Calculated properties

| compound | method | valence band offset ΔEv (positive if lower in GaN) [eV] | conduction band offset ΔEc (positive if lower in GaN) [eV] |
|---|---|---|---|
| CdF2(111)/hexagonal GaN(0001)B heterostructure, fit 2 | r2SCAN+rVV10 with HSE06 band edges | -2.72 | -0.700 |